Simulation summary

With PBEsol, we obtain for NiW (Pmm2) a theoretical density of 15.37 g/cm^3, an average nearest-neighbor distance of 2.541 angstrom, an a of 2.633 angstrom, a b of 3.700 angstrom, a c-axis lattice parameter of 8.068 angstrom and a mean bond length between the W site and its 12 nearest neighbours of 2.670 angstrom. With rSCAN, we obtain for Ni3C (Pnma) a near-Fermi-level density of states (DOS, window half-width ≈ 0.4 eV) of 0.636 states/eV per atom.